crystal	space group	system	method	remark	work function [eV]
Co2N	Pnnm	(100) surface, 10.6 Å film	TASK	-	4.06
LaFeCN (100) surface	P4/nmm	5.4-Å-thick slab	GGA-PBEsol	-	3.09
VMn<sub>3</sub>Te<sub>8</sub> (vanadium manganese telluride)	-	neutral vanadium antisite on the Te site (next to 3 Mn) in a sheet, simulation box of 36 atoms	r²SCAN	-	4.91
intermetallic TaMo<sub>6</sub> (100) surface	I4/mmm	6.3-Å-thick slab	r²SCAN	doubtful: the cells may differ in a second way, such as a distortion that only some of them made, so their differences needn't come from the stated change	3.88
IrCoGe<sub>4</sub> (iridium cobalt germanide)	P4/mmm	(101) slab, 6.6-Å-thick slab	r²SCAN	-	4.80
intermetallic La<sub>5</sub>ScZn<sub>4</sub>	-	thin (110)-oriented layer, thickness ≈ 8 Å	GGA-PBEsol	-	3.12
intermetallic BaPd<sub>2</sub>Sn<sub>2</sub> (100) surface	P4/nmm	4.7-Å-thick slab	GGA-PBEsol	-	3.60
intermetallic Ir<sub>2</sub>Ni (001) surface	Pnma	11.8-Å-thick slab	r²SCAN	-	5.10
K2AlF6	-	(10-10) film, about 10 Å thick (on the ordered crystal's own axes), with Rb for the outermost K	r²SCAN	-	7.27
intermetallic Sc<sub>5</sub>Pt<sub>4</sub>Sn (110) surface	P4/mmm	9.2-Å-thick slab	r²SCAN	-	3.68
intermetallic Pt<sub>2</sub>PdIn<sub>4</sub>	-	thin (10-11)-oriented layer, approximately 7 Å thick, indexed in the ordered unit cell, with Mg on the outermost In sites	r²SCAN	-	3.69
intermetallic RuPt (110) surface	P4/nmm	5.7-Å-thick slab	HSEsol	-	5.28
ScIn<sub>2</sub>N<sub>3</sub> (scandium indium nitride)	P-3m1	(10-10) slab, 5.6-Å-thick slab	r2SCAN+D3(BJ)-ATM	-	5.21
intermetallic MoIr (110) surface	P4/mmm	3.9-Å-thick slab	r²SCAN	-	4.55
Sc3Pd2Al3Si	P-62m	(10-10) surface, 6.1 Å film	r²SCAN	-	3.55
intermetallic CaMgAuIn	-	thin (110)-oriented layer, approximately 12 Å thick, indexed in the ordered unit cell, with Zn on the outermost In sites	r²SCAN	-	3.78
intermetallic Ta<sub>5</sub>Mo (110) surface	P4/mmm	9.2-Å-thick slab	r²SCAN	-	4.83
intermetallic Y<sub>2</sub>IrIn (110) surface	P4/mmm	9.7-Å-thick slab	HISS	-	3.55
intermetallic Mo<sub>2</sub>Pd<sub>3</sub> (101) surface	I4/mmm	8.1-Å-thick slab	DFT-LDA	-	4.64
InSn3	P63/mmc	(0001) surface, 10.9 Å film	r²SCAN	-	4.15
Sr2CaAg3	P-3m1	(10-10) surface, 9.3 Å film	GGA-PBEsol	-	2.78
intermetallic Co<sub>3</sub>PdNi (010) surface	Cmcm	11.2-Å-thick slab	r²SCAN	-	4.41
K2N2Cl	-	(010) film, about 8 Å thick (on the ordered crystal's own axes), with Cs for the outermost K	r²SCAN	-	0.89
intermetallic LaNiCu<sub>2</sub> (11-20) surface	R3m	8.2-Å-thick slab	DFT-LDA	-	3.68